Compound & Space group & Case & Method & Remark & Result \\
\hline
NiCo$_{2}$S$_{4}$ & I4$_{1}$/amd & gold substitutional on nickel (AuNi), substitution level 1/4 & DFT (PBEsol) & - & lattice constant a 6.573 Å; lattice constant c 9.284 Å; mean distance from the doped site to its 4 nearest neighbours 2.333 Å; change in volume per atom 3.145 % \\
marcasite FeS2 & Pnnm & (010) surface, 13.5 Å film & DFT-LDA & doubtful: it includes the strain energy of another functional's geometry & surface energy 1.69 J/m2 \\
PbI2 & P63mc & sheet, 1 layer & PBE+D3(BJ) & - & electron affinity 3.75 eV \\
ordered Ge$_{0.625}$Si$_{0.375}$ & P3m1 & neutral vacancy on the silicon sublattice (VSi) (site 1 of 3), 32-atom simulation cell, Ge-rich chemical potentials & RPBE & doubtful: it includes the strain energy of another functional's geometry & defect formation energy 1.87 eV \\
ordered Al$_{0.5}$Ga$_{0.5}$As & P4/mmm & - & DFT (PBE) & - & volume 19.2 Å³/atom \\
ZrSnS$_{4}$ & P2/m & 2D sheet, 4 monolayers & HSE06 hybrid DFT & - & ionization energy 7.02 eV \\
W$_{3}$Mn & R$\bar{3}$m & - & MACE-MPA-0 (machine-learned potential) & - & volume 15.2 Å³/atom \\
ordered Si$_{0.5}$Ge$_{2.5}$N$_{4}$ & Pm & oxygen substitutional on nitrogen (ON) (site 1 of 8), substitution level 1/16 & r2SCAN meta-GGA & - & substitution energy -0.15 eV \\
Pb$_{3}$ZrTi$_{2}$O$_{9}$ & P4mm & bismuth substitutional on lead (BiPb) (site 3 of 3), substitution level 1/6 & vdW-DF-cx & doubtful: it includes the strain energy of another functional's geometry & substitution energy 1.22 eV \\
MgZn$_{5}$Se$_{6}$ & Pmm2 & neutral vacancy on the zinc sublattice (VZn) (site 2 of 3), relative to the pure elements, supercell of 24 atoms & revPBE+D3 & doubtful: it includes the strain energy of another functional's geometry & defect formation energy 3.43 eV \\
Bi2Te3-type In$_{2}$Te$_{3}$ & R$\bar{3}$m & 2D sheet, 2 monolayers & PBE+D3(BJ) & - & cleavage energy 0.55 J/m2 \\
GaAlIn2O6 & Cm & - & PBE0@PBE & - & calculated band gap 3.59 eV \\
Au$_{3}$AgIn & P3m1 & - & PET-OMat-S (machine-learned potential) & - & lowest optical phonon at the zone centre (negative if imaginary) 45.68 cm⁻¹ \\
hcp Sr & P63/mmc & (10-10) surface, 10.8 Å film & r2SCAN meta-GGA & - & surface energy 0.38 J/m2 \\
GaBP$_{2}$ & P$\bar{4}$m2 & tin substitutional on gallium (SnGa), substitution level 1/8 & DFT (PBE) & - & lattice constant a 3.513 Å; lattice constant c 5.230 Å; mean distance from the doped site to its 4 nearest neighbours 2.467 Å; change in volume per atom 1.458 % \\
Mg2H2O3 & P-3m1 & sheet, 2 layers & rev-vdW-DF2 & - & electron affinity 1.48 eV \\